Calculated properties

Compound & Space group & lab value & Functional & Remark & Formation enthalpy [eV per atom] \\
\hline
ZrTe$_5$ (zirconium pentatelluride) & Cmcm, #63 & - & PET-MAD-S 1.6+D3(BJ) (machine-learned potential) & - & -0.59 \\
NbTaC2 & P4/mmm & - & DFT (PBE) & - & -0.65 \\
Cd$_2$Sn$_2$As$_3$P & C2, #5 & - & DFT (PBE) & - & -0.13 \\
CsCrCl$_3$ (cesium chromium trichloride) & C2/m, #12 & - & r2SCAN meta-GGA & not the ground state & -1.79 \\
TiW$_5$ & Cmmm, #65 & - & DFT (PBE) & - & -0.06 \\
Sr$_2$S$_3$ & I4$_1$md, #109 & - & DFT (PBEsol) & - & -1.66 \\
CaMgCo4O8 & Amm2 & - & r²SCAN+rVV10 & - & -1.81 \\
Ta$_3$NbN$_4$ & C2, #5 & - & RPBE & - & -0.95 \\
In$_8$P$_3$As$_2$Sb$_3$ & Pm, #6 & - & DFT-LDA & doubtful: it includes the strain energy of another functional's geometry & -0.11 \\
CoCuTe$_4$ & P2$_1$/c, #14 & - & DFT (PBEsol) & - & -0.17 \\
MoTeSe & C2/m, #12 & - & rev-vdW-DF2 & - & -0.46 \\
Li$_2$GaAlO$_4$ & C2/m, #12 & - & DFT (PBEsol) & - & -2.42 \\
Hf$_2$SnGeSi$_2$N$_8$ & Pm, #6 & - & DFT (PBEsol) & doubtful & -0.84 \\
wurtzite ZnSe & P63mc & ZnSe (F-43m): formation enthalpy = -163 kJ/mol (298 K) & DFT (PBE) & - & -0.71 \\
Ga$_2$AlAs$_3$ & Pm, #6 & - & DFT (PBEsol) & - & -0.36 \\
Mg$_7$GeN$_6$ & Ibam, #72 & - & BLYP & doubtful: it includes the strain energy of another functional's geometry & -0.85 \\
TiFeCo$_2$ & Fm$\bar{3}$m, #225 & - & DFT (PBEsol) & - & -0.22 \\
YScAlN3 & P3m1 & - & DFT (PBEsol) & - & -1.63 \\
CdHg$_4$ZnSe$_6$ & Cm, #8 & - & DFT (PBEsol) & - & -0.34 \\
Al$_5$InP$_2$As$_3$Sb & Cm, #8 & - & PET-MAD-S 1.6 (machine-learned potential) & - & -0.51 \\
In$_2$GaAlSb$_2$As$_2$ & Cm, #8 & - & DFT (PBEsol) & - & -0.15 \\
monoclinic ZrO2 & P21/c & formation enthalpy = -258.5 kcal/mol (monoclinic, 298 K) & DFT (PBEsol) & doubtful: it includes the strain energy of another functional's geometry & -3.57 \\
MoReS$_3$Se & Pm, #6 & - & rev-vdW-DF2 & doubtful: it includes the strain energy of another functional's geometry & -0.64 \\
Ti$_2$CN & P4/mmm, #123 & - & DFT (PBE) & doubtful: it includes the strain energy of another functional's geometry & -1.34 \\